DFT results

- a-GaZnO (Ga:Zn = 1:5), Zn atom (bonded to 4 O; 2.42 Å from the defect) at interstitial H (charge +1; as a hydroxyl; nearest metals Zn at 2.3 Å, Zn at 2.4 Å, Zn at 2.5 Å, Zn at 2.7 Å and Zn at 2.7 Å): LAK on r²SCAN geometries (remark: such values missed their lab check; a learned potential made the glass; includes a lasting rearrangement of the glass; the sign means little, as η is near 1) ⁶⁷Zn NMR quadrupolar coupling parameter C_Q 39.0 MHz
- amorphous phase of InGaZnO4 (3 K/ps quench), Zn atom (bonded to 4 O at 1.90 to 2.06 Å), quenched sample no. 1, free of defects: r²SCAN with semicore states (remark: such values missed their lab check; a learned potential made the glass) ⁶⁷Zn NMR quadrupolar coupling parameter C_Q -24.2 MHz
- a-GaZnO (Ga:Zn = 1:1), Zn atom (bonded to 5 O at 1.92 to 2.38 Å), quenched sample no. 2, free of defects: r²SCAN with semicore states (remark: such values missed their lab check; a learned potential made the glass) ⁶⁷Zn NMR quadrupolar coupling parameter C_Q -25.0 MHz
- non-crystalline In–Ga–Zn oxide with [In]:[Ga]:[Zn] = 1:1:2, Zn atom (bonded to 3 O; 2.45 Å from the defect) at interstitial H (charge -1; as a hydroxyl; nearest metals Ga at 2.3 Å, Zn at 2.4 Å, Zn at 2.5 Å, Ga at 2.6 Å and In at 2.8 Å): r2SCAN meta-GGA (remark: such values missed their lab check; a learned potential made the glass; metals trap two of the electrons, and in HSE06 such forms are almost never as stable as charge +1; includes a lasting rearrangement of the glass) ⁶⁷Zn NMR quadrupolar coupling parameter C_Q 52.2 MHz, ηQ 0.87
- amorphous In-Ga-Zn oxide (In:Ga:Zn = 1:3:6), Zn atom (bonded to 4 O; 3.71 Å from the defect) at an O vacancy holding one H (charge -1; as H on metal; the missing O was bonded to 1 In, 1 Ga and 2 Zn; nearest metals Ga at 1.9 Å, Zn at 2.0 Å, Zn at 2.3 Å, In at 2.9 Å and Zn at 3.5 Å): HSE06 on r²SCAN geometries (remark: such values missed their lab check; a learned potential made the glass; it may ionize in a larger cell; metals trap two of the electrons, and in HSE06 such forms are almost never as stable as charge +1) ⁶⁷Zn NMR quadrupolar coupling parameter C_Q -15.2 MHz
- a-InZnO (In:Zn = 1:5), Zn atom (bonded to 4 O at 1.94 to 2.12 Å), quenched sample no. 1, free of defects: LAK on r²SCAN geometries (remark: such values missed their lab check; a learned potential made the glass) ⁶⁷Zn NMR quadrupolar coupling parameter C_Q 38.5 MHz
- non-crystalline In–Ga–Zn oxide with [In]:[Ga]:[Zn] = 5:1:6, Zn atom (bonded to 4 O; to 5 O without the defect; 2.38 Å from the defect) at an O vacancy holding two H (charge +2; as one H on metal and a hydroxyl; the missing O was bonded to 1 In and 3 Zn; nearest metals Zn at 1.8 Å, In at 2.0 Å, Zn at 2.4 Å, Zn at 2.4 Å and In at 3.6 Å): HSE06 on r²SCAN geometries (remark: such values missed their lab check; a learned potential made the glass; includes a lasting rearrangement of the glass) ⁶⁷Zn NMR quadrupolar coupling parameter C_Q 26.4 MHz